Calculated properties

the reaction Ir(acac)(CO)2* → Ir(acac)(CO)* + CO* on Ir(211) (acac: acetylacetonate) was studied in harmonic transition-state theory on r2SCAN+rVV10//rev-vdW-DF2 (remark: the same calculation in rev-vdW-DF2 missed its lab check on barriers), where its log₁₀ of the forward rate constant k_f (s⁻¹) at 200 °C equals 12.7, its log₁₀ of the forward rate constant k_f (s⁻¹) at 300 °C equals 12.7, its log₁₀ of the forward rate constant k_f (s⁻¹) at 400 °C equals 12.7, its log10(k_rev/s⁻¹) at 300 °C, per site at unit coverages equals 7.4 and its log10 γ at 300 °C, γ = reaction probability per gas-surface collision equals 0.0.
Within harmonic transition-state theory on optB88-vdW//rev-vdW-DF2, the reaction Ru(cymene)* + O* → Ru(cyclo[C(C(CH3)2)CHCHC(CH3)CHCH])* + OH* on Ru(0001) (cymene: p-cymene) (remark: the same calculation in rev-vdW-DF2 missed its lab check on barriers; the barrier may be too low, as DFT didn't follow the whole path) is found to have a log10 of the forward rate constant in site⁻¹ s⁻¹ at 200 °C and unit coverages of -0.8, a log10 of the forward rate constant in site⁻¹ s⁻¹ at 300 °C and unit coverages of 1.6, a log10 of the forward rate constant in site⁻¹ s⁻¹ at 400 °C and unit coverages of 3.3 and a log10(k_rev/s⁻¹) at 300 °C, per site at unit coverages of 5.3.
CH2CCHCCH2(ads) → CH2CCHCCH(ads) + H(ads) on RhAl(110) with mixed Al/Rh termination was studied in harmonic transition-state theory on r2SCAN+rVV10//rev-vdW-DF2 (remark: the same calculation in rev-vdW-DF2 missed its lab check on barriers; the barrier may be far too high, as the path may not begin at the reactant's lowest pose), where its log₁₀ of the forward rate constant k_f (s⁻¹) at 200 °C equals 6.2, its log₁₀ of the forward rate constant k_f (s⁻¹) at 300 °C equals 7.5, its log₁₀ of the forward rate constant k_f (s⁻¹) at 400 °C equals 8.4 and its log10(k_rev/s⁻¹) at 300 °C, per site at unit coverages equals 6.8.
the reaction CH3CH(C)NCHCNC(CH2)CH2* + O* → CH3CH(C)NCHCNC(CH)CH2* + OH* on the Ni(111) surface was studied in harmonic transition-state theory on optB88-vdW//rev-vdW-DF2 (remark: the same calculation in rev-vdW-DF2 missed its lab check on barriers), where its log10 of the forward rate constant in site⁻¹ s⁻¹ at 200 °C and unit coverages equals -4.3, its log10 of the forward rate constant in site⁻¹ s⁻¹ at 300 °C and unit coverages equals -1.3, its log10 of the forward rate constant in site⁻¹ s⁻¹ at 400 °C and unit coverages equals 0.9 and its log10(k_rev/s⁻¹) at 300 °C, per site at unit coverages equals 4.3.
Within harmonic transition-state theory on rev-vdW-DF2, the Langmuir–Hinshelwood step Zn(C2H5)* + MoO2F2* → Zn(C2H5)F* + MoO2F* on Mo(110) (remark: this method missed its lab check on barriers; only an estimate, as no saddle converged) is found to have a log10 of the forward rate constant in site⁻¹ s⁻¹ at 200 °C and unit coverages of 8.1, a log10 of the forward rate constant in site⁻¹ s⁻¹ at 300 °C and unit coverages of 9.0, a log10 of the forward rate constant in site⁻¹ s⁻¹ at 400 °C and unit coverages of 9.6 and a log10(k_rev/s⁻¹) at 300 °C, per site at unit coverages of 10.5.
the reaction SiHCl2* → SiCl2* + H* on Si-terminated TaSi2(10-12) was studied in harmonic transition-state theory on optB88-vdW//rev-vdW-DF2 (remark: the same calculation in rev-vdW-DF2 missed its lab check on barriers), where its log₁₀ of the forward rate constant k_f (s⁻¹) at 200 °C equals 11.4, its log₁₀ of the forward rate constant k_f (s⁻¹) at 300 °C equals 11.7, its log₁₀ of the forward rate constant k_f (s⁻¹) at 400 °C equals 11.9 and its log10(k_rev/s⁻¹) at 300 °C, per site at unit coverages equals 10.5.
Within harmonic transition-state theory on optB88-vdW//rev-vdW-DF2, the reaction WO(Cp)* → WO* + (Cp)* on W(110) (remark: the same calculation in rev-vdW-DF2 missed its lab check on barriers) is found to have a log₁₀ of the forward rate constant k_f (s⁻¹) at 200 °C of 2.3, a log₁₀ of the forward rate constant k_f (s⁻¹) at 300 °C of 4.0, a log₁₀ of the forward rate constant k_f (s⁻¹) at 400 °C of 5.2 and a log10(k_rev/s⁻¹) at 300 °C, per site at unit coverages of 8.4.
Within harmonic transition-state theory on rev-vdW-DF2, SiH2I(ads) → SiHI(ads) + H(ads) on tetragonal MoSi2(110) (Mo/Si termination) (remark: this method missed its lab check on barriers) is found to have a log₁₀ of the forward rate constant k_f (s⁻¹) at 200 °C of 11.0, a log₁₀ of the forward rate constant k_f (s⁻¹) at 300 °C of 11.4, a log₁₀ of the forward rate constant k_f (s⁻¹) at 400 °C of 11.6 and a log10(k_rev/s⁻¹) at 300 °C, per site at unit coverages of 11.9.
the reaction CH3C(CH2)C(CH2)CH2* → CH2C(CH2)C(CH2)CH2* + H* on Ru/Si-terminated CsCl-type RuSi(110) was studied in harmonic transition-state theory on RPBE//rev-vdW-DF2, where its log₁₀ of the forward rate constant k_f (s⁻¹) at 200 °C equals 4.6, its log₁₀ of the forward rate constant k_f (s⁻¹) at 300 °C equals 6.0, its log₁₀ of the forward rate constant k_f (s⁻¹) at 400 °C equals 7.1 and its log10(k_rev/s⁻¹) at 300 °C, per site at unit coverages equals 9.7.
Within harmonic transition-state theory on rev-vdW-DF2, the reaction Co(CH2CHCH2)(CO)3* → Co(CH2CHCH2)(CO)2* + CO* on Co/Si-terminated CoSi(100) precovered with 3.8 CO per nm² (slab cell with a surface area of 1.56 nm²) (remark: this method missed its lab check on clean surfaces' barriers; the barrier may be too high, as the path starts above the reactants' lowest state; an earlier saddle may be higher) is found to have a log₁₀ of the forward rate constant k_f (s⁻¹) at 200 °C of 8.1, a log₁₀ of the forward rate constant k_f (s⁻¹) at 300 °C of 9.2, a log₁₀ of the forward rate constant k_f (s⁻¹) at 400 °C of 10.0 and a log10 of the reactive sticking probability at 300 °C, assuming no blocking by the layer of 0.0.
the reaction SiHF2(a) → SiHF(a) + F(a) on δ-Ni2Si(100), Ni termination, b < a < c axis convention was studied in harmonic transition-state theory on optB88-vdW//rev-vdW-DF2 (remark: the same calculation in rev-vdW-DF2 missed its lab check on barriers), where its log₁₀ of the forward rate constant k_f (s⁻¹) at 200 °C equals 1.5, its log₁₀ of the forward rate constant k_f (s⁻¹) at 300 °C equals 3.5, its log₁₀ of the forward rate constant k_f (s⁻¹) at 400 °C equals 4.8 and its log10(k_rev/s⁻¹) at 300 °C, per site at unit coverages equals 9.6.
CH3N(CH)CH3* → CH3N(C)CH3* + H* on Cu(111) was studied in harmonic transition-state theory on RPBE//rev-vdW-DF2, where its log₁₀ of the forward rate constant k_f (s⁻¹) at 200 °C equals 6.5, its log₁₀ of the forward rate constant k_f (s⁻¹) at 300 °C equals 7.7, its log₁₀ of the forward rate constant k_f (s⁻¹) at 400 °C equals 8.5 and its log10(k_rev/s⁻¹) at 300 °C, per site at unit coverages equals 6.7.